First-principles data

BEEF-vdW predicts that the (10-10) surface of SrNiCu2Ga4 [R-3m] (3.6 Å film) has a calculated energy gap of 0.00 eV.
r2SCAN+rVV10 predicts that the (010) surface plane of Sc₆IrCo₅ [#65] (d_slab = 6.6 Å) has an E_vac − E_F of 4.15 eV.
MACE-MPA-0+D3(BJ) (machine-learned potential) gives W on the Zn site in stannite Cu₂ZnGeS₄ (1/4 substitution) a substitutional energy of 2.62 eV.
r2SCAN+D3(BJ) predicts that a neutral Ta antisite on the vanadium site in V₂TaNbO₈ [#71] (simulation box of 36 atoms) has a density of electronic states g(E) within roughly 0.4 eV on either side of the Fermi level of 0.264 states/eV per atom, a near-E_F spin polarization of 81.50 %, a cell spin magnetic moment of 11.98 μB and a largest local spin magnetic moment μ_spin of 1.815 μB.
r2SCAN meta-GGA gives In₂AlNP₂ [#44] an orientationally averaged effective hole mass (harmonic average) of 0.166 mₑ.
DFT (PBEsol) gives a neutral Pd interstitial in La2PdSb2 [P63mc] (40-atom cell) (remark: doubtful: the cells may differ in a second way, such as a distortion that only some of them made, so their differences needn't come from the stated change) a largest displacement magnitude among host-lattice atoms of 0.852 Å.
DFT-LDA predicts that SrCaY₄O₈ [#38] (remark: doubtful: it includes the strain energy of another functional's geometry) has a formation energy from the elements of -3.69 eV atom⁻¹.
HSE06 hybrid DFT gives the (001) surface of La2Au4Ag3 [Fmmm] (7.2 Å film) (remark: doubtful: it includes the strain energy of another functional's geometry) a surface formation energy of 0.82 J/m2.
HSE06 hybrid DFT predicts that a (101̄0)-oriented film of NaSrBi (around 7 Å in thickness, indices relative to the ordered structure's axes, outermost Sr exchanged for Ca) has a calculated energy gap of 0.60 eV.
r2SCAN meta-GGA predicts that P on the O site in Sr₂OBr₂ [#72] (1/6 substitution) has a cell spin magnetic moment of 1 μB.
WC gives ScTe [#194] a density of electronic states g(E) within roughly 0.4 eV on either side of the Fermi level of 0.691 states/eV per atom.
DFT (PBEsol) predicts that Se on the Sb site in Al₂AsSb [#12] (1/18 substitution) (remark: doubtful) has a substitutional energy of -1.28 eV.